Crystal; Space group; experiment; Functional; Result
triclinic Be1 Hg1 O2; P-1, triclinic; -; r2SCAN+rVV10; "volumetric mass density 7.89 g/cm3; energy relative to competing phases 99 meV per atom; E_coh 4.22 eV per atom"
NaMg2GaTe4; I-42m; -; r2SCAN+rVV10; "volumetric mass density 4.05 g/cm3; energy relative to competing phases 29 meV per atom; E_coh 3.07 eV per atom"
orthorhombic Cd2 Mg1 Se2 Te1; Cmc2_1, orthorhombic; -; r2SCAN+rVV10; "volumetric mass density 4.98 g/cm3; energy relative to competing phases 49 meV per atom; E_coh 2.91 eV per atom"
orthorhombic Ba1 O4 Sm2; Pnma, orthorhombic; -; HSE06; "volumetric mass density 7.21 g/cm3; energy relative to competing phases -13 meV per atom"
trigonal Fe1 O4 V1; P3_121, trigonal; Fe1 O4 V1 (P-1): density 3650 kg/m³; r2SCAN+U; volumetric mass density 2.89 g/cm3
NaCuSe; P4/nmm; -; r²SCAN; "volumetric mass density 4.90 g/cm3; energy relative to competing phases 41 meV per atom; E_coh 3.22 eV per atom"
tetragonal Pt2 Ta5; I4/mmm, tetragonal; -; r²SCAN; "volumetric mass density 17.77 g/cm3; E_coh 7.70 eV per atom; density of states at the Fermi level 0.835 per eV per atom"
Ru2ZrSi; Fm-3m; -; r²SCAN; "volumetric mass density 9.06 g/cm3; energy relative to competing phases -1 meV per atom; E_coh 6.53 eV per atom"
GeSi; P-6m2; -; r2SCAN+rVV10; "volumetric mass density 3.94 g/cm3; energy relative to competing phases 27 meV per atom; E_coh 4.41 eV per atom"
In4SbTe3; Pm-3m; -; r2SCAN+rVV10; "volumetric mass density 6.86 g/cm3; energy relative to competing phases 48 meV per atom; E_coh 2.92 eV per atom; density of states at the Fermi level 0.32 per eV per atom"
trigonal B8 Hf3 Hg2 N1 Pb1 Sc3; P3m1, trigonal; -; r²SCAN; "volumetric mass density 9.71 g/cm3; energy relative to competing phases 81 meV per atom; E_coh 5.87 eV per atom; density of states at the Fermi level 0.19 per eV per atom"
chalcopyrite BeSiAs2; I-42d; -; r2SCAN+rVV10; "volumetric mass density 4.13 g/cm3; energy relative to competing phases -118 meV per atom; E_coh 4.00 eV per atom"
monoclinic ordered Ta0.5Nb0.5O2; P2_1, monoclinic; -; r²SCAN; "volumetric mass density 7.99 g/cm3; energy relative to competing phases 63 meV per atom; E_coh 7.11 eV per atom"
YNiP2; I-4m2; -; r²SCAN; "volumetric mass density 5.25 g/cm3; energy relative to competing phases 35 meV per atom; E_coh 5.04 eV per atom; density of states at the Fermi level 0.31 per eV per atom"
rhombohedral Bi1 Li2 Nb1 O6; R3, rhombohedral; -; r²SCAN; "volumetric mass density 6.21 g/cm3; energy relative to competing phases 42 meV per atom; E_coh 4.94 eV per atom"
Y3O4F; R-3m; -; r²SCAN; "volumetric mass density 5.44 g/cm3; energy relative to competing phases 42 meV per atom; E_coh 7.03 eV per atom"
triclinic Cs1 Mo6 S12; P-1, triclinic; -; r²SCAN; "volumetric mass density 3.68 g/cm3; energy relative to competing phases 80 meV per atom; E_coh 4.61 eV per atom; density of states at the Fermi level 0.31 per eV per atom"
KH2S3; P-1; -; r²SCAN; "volumetric mass density 1.73 g/cm3; energy relative to competing phases 16 meV per atom; E_coh 2.88 eV per atom"
Sc5Hf2Ta3Os10; I4/mmm; -; r²SCAN; "volumetric mass density 15.40 g/cm3; energy relative to competing phases -2 meV per atom; E_coh 7.52 eV per atom; density of states at the Fermi level 0.23 per eV per atom"
GaTa4Se9; P3m1; -; r2SCAN+D4; "volumetric mass density 5.99 g/cm3; density of states at the Fermi level 0.45 per eV per atom"
Cu24Al7Sb; Pm-3m; -; LDA; "volumetric mass density 8.07 g/cm3; energy relative to competing phases 34 meV per atom; density of states at the Fermi level 0.26 per eV per atom"
rhombohedral Cu1 Ho1 O2; R-3m, rhombohedral; -; r²SCAN; "volumetric mass density 7.20 g/cm3; energy relative to competing phases 25 meV per atom"
tetragonal Ag1 Cu1 Hg1 S4 Sn1; I-4, tetragonal; -; r²SCAN; "volumetric mass density 5.61 g/cm3; energy relative to competing phases 2 meV per atom; E_coh 3.14 eV per atom"
orthorhombic Ir1 Sn2; Cmce, orthorhombic; -; r²SCAN; "volumetric mass density 11.54 g/cm3; energy relative to competing phases 26 meV per atom; E_coh 4.82 eV per atom; density of states at the Fermi level 0.28 per eV per atom"